Crystal; Space group; Functional; Near-Fermi-level density of states (DOS, window half-width ≈ 0.4 eV) [states/eV per atom]
Y2RhPt5; Pbam, No. 55; DFT-HSE06; 0.636